{"formula": "Zn3Al", "sg": "P63/mmc", "xc": "HSE06 hybrid DFT", "remark": "doubtful: it includes the strain energy of another functional's geometry", "formation energy [eV per atom]": 0.08}